compound, space group, system, functional, remark, result
beta-Lu2O7Si2, -, at 12 GPa, GGA-PBEsol, without LO-TO splitting, highest-frequency Γ mode without LO–TO splitting 1120 cm⁻¹
GaScSe2Te, Imm2, -, rev-vdW-DF2, -, V/N 26.1 Å^3/atom
CsCdBiBr6, P312, -, r2SCAN+D3(BJ), doubtful, average electron effective mass 1.21 m0
Ba3S6Ti2, I4/mmm, -, r²SCAN, -, net magnetization 0.14 Bohr magnetons per atom
AgInMgPd, F-43m, -, r²SCAN, -, ΔEf -0.43 eV per atom
CuLaOS, P4/nmm, -, GGA-PBEsol, -, Hill shear modulus 46.47 GPa; aggregate Young's modulus Y (VRH) 119.8 GPa; elastic stiffness coefficient c11 189.3 GPa; elastic stiffness coefficient c12 52.98 GPa; elastic stiffness coefficient c13 65.51 GPa
AsCa2H, P-3m1, -, r²SCAN, -, frequency of the lowest Γ-point optical mode (negative values denote imaginary frequencies) -482.6 cm⁻¹
MgO7Sn2Zn4, R3m, -, r²SCAN, -, ΔEf -1.53 eV per atom
AuGeIn, F-43m, -, optB88-vdW, -, ΔEf 0.13 eV per atom
MgTlInCl4, Cm, -, PET-OMat-S (machine-learned potential), -, bulk modulus B0 9 GPa
NbZrW, Imma, -, r2SCAN+SOC, -, average DOS within approximately ±0.2 eV of the Fermi level 0.780 states/eV per atom
BeCdHgS4Zn, Pm, -, r²SCAN, -, V/N 20.9 Å^3/atom
AgAlTi, P63/mmc, -, GGA-PBEsol, -, bulk modulus B0 122 GPa
GeSi7C2, R3m, -, HSE03, -, V/N 16.3 Å^3/atom
PtS8SnZr2, P3m1, -, rVV10, -, elastic stiffness coefficient c13 16.55 GPa; elastic stiffness coefficient c33 38.78 GPa; elastic stiffness coefficient c44 11.52 GPa; νH 0.248
CoO2Pt, R-3m, +3% biaxial strain in the (10-10) plane, r²SCAN, -, Fermi-surface average of vF 5.898 10⁵ m/s; elastic strain energy 30.92 meV per atom; average in-plane stress (tensile positive) 15.28 GPa